Q: What does harmonic transition-state theory on RPBE//rev-vdW-DF2 give for *CH₃NCH₂ → *CH₃NCH + *H over Co(0001)?
A: The decadic logarithm of the forward rate coefficient in s⁻¹ at 200 °C is 11.8, the decadic logarithm of the forward rate coefficient in s⁻¹ at 300 °C is 12.1, the decadic logarithm of the forward rate coefficient in s⁻¹ at 400 °C is 12.3, the log10 kb (s⁻¹ per site, unit coverages) at 300 °C is 7.9 and the log₁₀ of the surface reaction probability per collision from the gas phase at 300 °C is -3.0.

Q: What does harmonic transition-state theory on RPBE//rev-vdW-DF2 give for the reaction Mo((CH3)3CN)2(N(CH3)2)2* → Mo((CH3)3CN)2(N(CH3)2)* + N(CH3)2* on Mo(110) precovered with 1.1 (CH3)3CN per nm² (supercell area of 1.75 nm²) (remark: an adsorbed state may be short-lived; the barrier may be far too high, as the top wasn't joined to the reactant; no saddle, as the path falls straight to the products; may be too fast, as any rise to the separated fragments isn't counted; the reactant is unbound in this method, so this means little)?
A: The decadic logarithm of the forward rate coefficient in s⁻¹ at 200 °C is 12.4, the decadic logarithm of the forward rate coefficient in s⁻¹ at 300 °C is 12.7 and the decadic logarithm of the forward rate coefficient in s⁻¹ at 400 °C is 12.9.

Task: estimate the harmonic transition-state theory on r2SCAN+rVV10//rev-vdW-DF2 result for Ir–ring bond cleavage in adsorbed Ir(cyclo[CH₂CHCHCHCHCH]) on Ir(111), giving Ir* and cyclo[CH₂CHCHCHCHCH]* (remark: the same calculation in rev-vdW-DF2 missed its lab check on barriers).
Answer: decadic logarithm of the forward rate coefficient in s⁻¹ at 200 °C 5.2, decadic logarithm of the forward rate coefficient in s⁻¹ at 300 °C 6.2, decadic logarithm of the forward rate coefficient in s⁻¹ at 400 °C 6.9 and log10 kb (s⁻¹ per site, unit coverages) at 300 °C 7.2

Q: What does harmonic transition-state theory on optB88-vdW//rev-vdW-DF2 give for the reaction CH3C(CH2)C(CH3)CH3* → dmbd* + H* on Ru(10-11) (dmbd: 2,3-dimethylbutadiene) (remark: the same calculation in rev-vdW-DF2 missed its lab check on barriers)?
A: The decadic logarithm of the forward rate coefficient in s⁻¹ at 200 °C is 10.9, the decadic logarithm of the forward rate coefficient in s⁻¹ at 300 °C is 11.2, the decadic logarithm of the forward rate coefficient in s⁻¹ at 400 °C is 11.3 and the log10 kb (s⁻¹ per site, unit coverages) at 300 °C is 5.9.

Q: What does harmonic transition-state theory on optB88-vdW//rev-vdW-DF2 give for the elementary step C₂H₄* → 2CH₂* on CoSi(100) (Co/Si-terminated) (remark: the same calculation in rev-vdW-DF2 missed its lab check on barriers)?
A: The decadic logarithm of the forward rate coefficient in s⁻¹ at 200 °C is 1.2, the decadic logarithm of the forward rate coefficient in s⁻¹ at 300 °C is 3.1, the decadic logarithm of the forward rate coefficient in s⁻¹ at 400 °C is 4.5, the log10 kb (s⁻¹ per site, unit coverages) at 300 °C is 8.3 and the log₁₀ of the surface reaction probability per collision from the gas phase at 300 °C is -2.5.

Task: estimate the harmonic transition-state theory on r2SCAN+rVV10//rev-vdW-DF2 result for CH₂NH* → CH₂N* + H* on C49 TiSi₂(021) (Si-terminated, a < c < b setting) (remark: the same calculation in rev-vdW-DF2 missed its lab check on barriers; the surface itself rearranges).
Answer: decadic logarithm of the forward rate coefficient in s⁻¹ at 200 °C 4.4, decadic logarithm of the forward rate coefficient in s⁻¹ at 300 °C 5.9 and decadic logarithm of the forward rate coefficient in s⁻¹ at 400 °C 7.0

Task: estimate the harmonic transition-state theory on optB88-vdW//rev-vdW-DF2 result for the surface step CH₃C(O)O* + O* → CH₂C(O)O* + OH* on the (211) face of rhodium (remark: the same calculation in rev-vdW-DF2 missed its lab check on barriers).
Answer: log10(kf/s⁻¹) at 200 °C, per site at unit coverages -3.7, log10(kf/s⁻¹) at 300 °C, per site at unit coverages -1.0, log10(kf/s⁻¹) at 400 °C, per site at unit coverages 0.9 and log10 kb (s⁻¹ per site, unit coverages) at 300 °C 1.9

Q: What does harmonic transition-state theory on RPBE//rev-vdW-DF2 give for the elementary step CH₃OH* → CH₂OH* + H* at the N/Ti-terminated (100) surface of TiN?
A: The decadic logarithm of the forward rate coefficient in s⁻¹ at 200 °C is -5.1, the decadic logarithm of the forward rate coefficient in s⁻¹ at 300 °C is -2.1, the decadic logarithm of the forward rate coefficient in s⁻¹ at 400 °C is 0.0, the log10 kb (s⁻¹ per site, unit coverages) at 300 °C is 6.7 and the log₁₀ of the surface reaction probability per collision from the gas phase at 300 °C is -17.7.